{"compound": "CuAlSiSe4", "space_group": "No. 82", "method": "DFT (PBEsol)", "remark": "doubtful", "directional harmonic mean hole mass ⟨1/mh*⟩⁻¹ [mₑ]": 0.444}
{"compound": "ordered Sn0.25Ge0.5Si0.25O2", "space_group": "No. 65", "method": "DFT (PBEsol)", "directional harmonic mean hole mass ⟨1/mh*⟩⁻¹ [mₑ]": 1.388, "Hill shear modulus [GPa]": 130.0, "Young's modulus (Voigt–Reuss–Hill average) [GPa]": 327.9, "Poisson's ratio (Hill)": 0.261, "longitudinal sound velocity vl (polycrystalline) [km/s]": 8.175}
{"compound": "Rb2Ra2S2O", "space_group": "Cm", "method": "DFT (PBEsol)", "remark": "doubtful", "directional harmonic mean hole mass ⟨1/mh*⟩⁻¹ [mₑ]": 1.178}
{"compound": "ordered Cd0.5Hg0.25Mg0.25S0.25Se0.75", "space_group": "No. 6", "method": "DFT (PBEsol)", "directional harmonic mean hole mass ⟨1/mh*⟩⁻¹ [mₑ]": 0.193, "Hill shear modulus [GPa]": 14.86, "Young's modulus (Voigt–Reuss–Hill average) [GPa]": 40.69, "ω_max(Γ) of the simulation cell [cm-1]": 319.2, "alloy formation enthalpy from the Pm parent compounds Cd3MgSSe3 and Hg3MgSSe3 [meV atom⁻¹]": 3.033, "Poisson's ratio (Hill)": 0.369}
{"compound": "K2PtS2", "space_group": "No. 36", "method": "r2SCAN+SOC", "remark": "doubtful", "directional harmonic mean hole mass ⟨1/mh*⟩⁻¹ [mₑ]": 2.046}
{"compound": "ordered Sn0.25Ge0.125Si0.625", "space_group": "No. 25", "method": "LAK", "directional harmonic mean hole mass ⟨1/mh*⟩⁻¹ [mₑ]": 0.174}
{"compound": "SnSiO4", "space_group": "P2/c", "method": "r2SCAN+rVV10", "remark": "doubtful", "directional harmonic mean hole mass ⟨1/mh*⟩⁻¹ [mₑ]": 1.978}
{"compound": "Cd2Pb3S3Se2", "space_group": "Imm2", "method": "DFT (PBEsol)", "directional harmonic mean hole mass ⟨1/mh*⟩⁻¹ [mₑ]": 1.646}